the learned potential PET-OMATPES, at its own relaxed structure and not DFT's predicts that U2GdO6F in Aem2, no. 39 has a formation energy in a learned potential, at its own relaxed structures of -3.696 eV per atom.